Computed values

1. bare Cu2O(111), reaction WF6 → WF5* + F* (dissociative adsorption), 1.24 nm² cell: r2SCAN+rVV10 slab HOMO energy vs. vacuum before reaction -5.20 eV, vacuum-aligned lowest empty level of the slab before the surface reaction -4.31 eV
2. α-cristobalite SiO$_2$(101) with a single-silanol density of 4.9 nm⁻², reaction O-Al(iBu)2* → O-AlH(iBu)* + Me2C=CH2 (β-hydride elimination; following O-H* + Al(iBu)3 → O-Al(iBu)2* + isobutane; the grafted Al is bonded to one O and one OH of the surface), in-plane supercell area of 1.63 nm²: r2SCAN+rVV10 post-reaction HOMO level of the slab relative to E$_{vac}$ (any gaseous by-product removed) -6.86 eV, vacuum-referenced LUMO level of the slab after the step and desorption of any gaseous product -1.57 eV, Δμ$_⊥$ per cell after the step vs. the surface before it (positive outward, any gas product removed) 0.19 e Å
3. Si$_{0.5}$Ge$_{0.5}$(100) fully covered by OH–Si–Ge–H dimers, with the adsorbates on alternating sides of the row, etch step (*Ge)2(*GeH)Si(OH) + HF(g) + HF(g) → (*Ge)2SiF(OH) + *GeH2 + HF(g) (HF breaking the Si-Ge dimer bond, with a second HF as the proton's relay), fourfold-coordinated Si, initially 1.66 Å from O and 2.39/2.39/2.46 Å from its Ge neighbors, 2.46 Å bond dissociates, 1.22 nm² simulation cell: r2SCAN+rVV10 (remark: its k-points omit Γ, so the gap may be too wide; one random arrangement of the alloy) slab HOMO energy vs. vacuum before the reaction step -4.72 eV, LUMO level of the slab before the etch step (E$_{vac}$ = 0) -3.23 eV, E$_{HOMO}$ of the reacted slab (E$_{vac}$ = 0, any gas product removed) -4.75 eV, E$_{LUMO}$ − E$_{vac}$ of the slab (after the step, any gaseous product desorbed) -3.22 eV
4. H-covered Si(001)-2×1, strained by −1.5% in its plane, neutral In atom on Si's site, 2.29 nm² cell: r2SCAN+rVV10 (remark: its k-points omit Γ, so the gap may be too wide) highest occupied level of the slab (with In in the sixth atomic layer, relative to vacuum) -4.88 eV, lowest unoccupied level of the slab (with In in the sixth atomic layer, relative to vacuum) -4.73 eV, highest occupied level of the slab (with In in the ninth atomic layer, relative to vacuum) -4.82 eV, lowest unoccupied level of the slab (with In in the ninth atomic layer, relative to vacuum) -4.71 eV
5. Ge(110):H (1 H per top Ge), etch step (*Ge)(*GeH)2GeCl + Cl2(g) → (*Ge)(*GeH)GeCl2 + *GeHCl (Cl2 breaking the Ge-Ge chain bond), simulation cell of 1.36 nm²: r2SCAN+rVV10 (remark: its k-points omit Γ, so the gap may be too wide) slab HOMO energy vs. vacuum before the reaction step -5.20 eV, LUMO level of the slab before the etch step (E$_{vac}$ = 0) -3.08 eV
6. OH-functionalized amorphous InGaZnO$_4$ (6.9 groups/nm²), reaction O-H* + SiH2Cl2 → O-SiH2Cl* + HCl (first ligand exchange), in-plane supercell area of 1.16 nm²: r2SCAN+rVV10 (remark: one patch of a glass that a learned potential made) slab HOMO energy vs. vacuum before reaction -5.86 eV, vacuum-aligned lowest empty level of the slab before the surface reaction -3.99 eV, post-reaction HOMO level of the slab relative to E$_{vac}$ (any gaseous by-product removed) -5.94 eV, vacuum-referenced LUMO level of the slab after the step and desorption of any gaseous product -4.12 eV
7. Si(110):H (1 H per top Si), etch step I2(g) → I (on the site's neighbour I) + I (on the site's neighbour Si), with the surface's Si-Si (the named bond) parted (the first reaction of I2 near the Si-Si chain bond of (*Si)(*SiH)SiI2; once the site has reacted with 1 HI), simulation cell of 1.25 nm²: r2SCAN+rVV10 (remark: its k-points omit Γ, so the gap may be too wide) slab HOMO energy vs. vacuum before the reaction step -5.56 eV, LUMO level of the slab before the etch step (E$_{vac}$ = 0) -3.80 eV
8. H-terminated 4H-SiC(11$\bar{2}$0), neutral S atom on C's site, in-plane supercell area of 1.07 nm²: r2SCAN+rVV10 (remark: includes a rearrangement of the surface; its k-points omit Γ, so the gap may be too wide) highest occupied level of the slab (with S in the fourth atomic layer, relative to vacuum) -3.11 eV, lowest unoccupied level of the slab (with S in the fourth atomic layer, relative to vacuum) -2.04 eV, highest occupied level of the slab (with S in the fifth atomic layer, relative to vacuum) -3.13 eV, lowest unoccupied level of the slab (with S in the fifth atomic layer, relative to vacuum) -2.06 eV
9. hydrogen-terminated 4H-SiC(0001) with one Si-H bond per top-layer Si atom, etch step (*C)3Si• + CF3I(g) → (*C)3SiI + CF3(g) (the dangling bond taking I from CF3I), simulation cell of 0.98 nm²: r2SCAN+rVV10 (remark: on the hexagonally stacked one of this polytype's two terraces) slab HOMO energy vs. vacuum before the reaction step -5.38 eV, LUMO level of the slab before the etch step (E$_{vac}$ = 0) -3.63 eV, E$_{HOMO}$ of the reacted slab (E$_{vac}$ = 0, any gas product removed) -6.25 eV, E$_{LUMO}$ − E$_{vac}$ of the slab (after the step, any gaseous product desorbed) -3.43 eV
10. β-Si3N4(10-10) with 4.5 NH2 and 4.5 NH per nm², etch step (*N)3SiF + HF(g) → (*N)2SiF2 + *NH (HF breaking the Si-N back bond, with a neighbouring group of the surface as the proton's relay), 1.32 nm² cell: r2SCAN+rVV10 slab HOMO energy vs. vacuum before the reaction step -5.01 eV, LUMO level of the slab before the etch step (E$_{vac}$ = 0) -0.74 eV, μ$_⊥$(products adsorbed) − μ$_⊥$(initial surface) per cell, positive toward the vacuum -0.03 e Å
11. hydroxylated monoclinic HfO2(-111), with 2.3 terminal OH and 2.3 bridging OH per nm², reaction O-H* + O-SiCl3* → (O)2SiCl2* + HCl (later ligand exchange; following O-H* + SiCl4 → O-SiCl3* + HCl; the grafted Si is bonded to two O of the surface), 1.31 nm² cell: r2SCAN+rVV10 (remark: other bonds change too) post-reaction HOMO level of the slab relative to E$_{vac}$ (any gaseous by-product removed) -6.91 eV, vacuum-referenced LUMO level of the slab after the step and desorption of any gaseous product -2.15 eV, Δμ$_⊥$ per cell after the step vs. the surface before it (positive outward, any gas product removed) 0.57 e Å
12. clean (110) AlAs, reaction Sn (adatom) + Al (top layer) → Sn (top layer) + Al (adatom) (incorporation of an adatom), in-plane supercell area of 1.36 nm²: r2SCAN+rVV10 (remark: its k-points omit Γ, so the gap may be too wide) highest occupied level of the slab (with Sn as an adatom, relative to vacuum) -5.16 eV, lowest unoccupied level of the slab (with Sn as an adatom, relative to vacuum) -3.90 eV, highest occupied level of the slab (with Sn in the top layer, and the Al atom that it displaced as an adatom nearby, relative to vacuum) -5.38 eV, lowest unoccupied level of the slab (with Sn in the top layer, and the Al atom that it displaced as an adatom nearby, relative to vacuum) -3.67 eV
13. ($\bar{1}$11) surface of monoclinic ZrO$_2$, hydroxylated with 4.5 bridging OH per nm², reaction O-Zr(NMe2)3* + O → O-Zr(NMe2)2(NMeCH2)* + OH (hydrogen abstraction by a radical; following O-H* + Zr(NMe2)4 → O-Zr(NMe2)3* + HNMe2; the grafted Zr is bonded to two O of the surface), in-plane supercell area of 1.33 nm²: r2SCAN+rVV10 slab HOMO energy vs. vacuum before reaction -4.98 eV, vacuum-aligned lowest empty level of the slab before the surface reaction -1.84 eV, post-reaction HOMO level of the slab relative to E$_{vac}$ (any gaseous by-product removed) -3.21 eV, vacuum-referenced LUMO level of the slab after the step and desorption of any gaseous product -1.97 eV
14. H-terminated 4H-SiC(11$\bar{2}$0), neutral O atom on C's site, in-plane supercell area of 1.07 nm²: r2SCAN+rVV10 (remark: its k-points omit Γ, so the gap may be too wide; the dopant has lost some of that site's bonds) highest occupied level of the slab (with O in the third atomic layer, relative to vacuum) -4.39 eV, lowest unoccupied level of the slab (with O in the third atomic layer, relative to vacuum) -1.93 eV